Mn substituting for Al at the Al₃Sc(111)/Ti-terminated TiN(111) coincidence interface, one solute atom per 0.87 nm², matched at 1:4 surface cells, rotated by 0°, TiN strained by -3.4% and -3.4%
functional: GGA-PBEsol
remark: not checked against measurements; an idealized interface, with no sites tried inside the TiN
ΔE_seg for the lowest-energy segregation site, bulk Al₃Sc substitutional reference (negative = attractive): 0.20 eV

Mo substituting for Al at the Σ3 (112)[1-10] symmetric tilt grain boundary in L12 Al3Sc, substituting for Al 3.4 Å from the boundary plane, one solute atom per 1.64 nm²
functional: r²SCAN
remark: not checked against measurements
segregation energy relative to a substitutional site in bulk Al₃Sc (negative = favorable segregation): 0.10 eV